Calculations on Sb substituting for Si at the tetragonal MoSi2(110)/Ti-terminated TiN(111) coincidence interface (one solute per 0.71 nm² of interface, lattice-matched at 4:9 surface cells with a 0.1° twist, mismatch strain of 0.9% and 0.6% taken up by TiN) with RPBE (remark: the same calculation in r2SCAN missed its lab check; an idealized interface, with no sites tried inside the TiN; the conductor would break within itself first) yield a solute-induced change in the work of separation per solute atom in the Rice-Wang model, solute on the TiN side after fracture (negative = embrittling) of -2.56 eV.
Calculations on the etch step (*Si)GeH3 → *SiH + GeH2(g) (GeH2 leaving; once the site has reacted with 2 H2) on Si0.5Ge0.5(100)-(2×1), with one H on each dimer atom (at the Ge that starts bonded to H at 1.53, H at 1.53, H at 1.54 and Si at 2.39 Å, whose 1.53 Å bond breaks, whose 2.39 Å bond breaks, 1.22 nm² cell) with HSE06-D3(BJ)//r2SCAN+rVV10 (remark: its k-points omit Γ, so the gap may be too wide; may include the relief of strain in an etched pit; one random arrangement of the alloy) yield a calculated HOMO–LUMO gap of the thin slab after the step (including surface states, any gaseous product removed) of 2.20 eV, an E_HOMO − E_vac of the slab (after the step, any gaseous product desorbed) of -5.28 eV and a lowest unoccupied eigenvalue of the reacted slab, referenced to the vacuum level, with no gas-phase products present of -3.08 eV.
With r2SCAN, we obtain for interstitial Au in wurtzite AlN in P63mc a Q_Bader(Au), q = +2 of 0.04 e, a Q_Bader(Au), q = +1 of -0.16 e, a Q_Bader(Au), q = 0 of -0.74 e and a Q_Bader(Au), q = -1 of -1.22 e.
With r2SCAN+rVV10, we obtain for BN in P63/mmc, No. 194 (layered hexagonal structure, in tension along [0001], other stresses relaxed) an ε_trans along [2-1-10] at ε_axial = +15% of 0.0 %, an ε_trans along [2-1-10] at ε_axial = +17.5% of 0.0 % and an ε_trans along [2-1-10] at ε_axial = +20% of 0.0 %.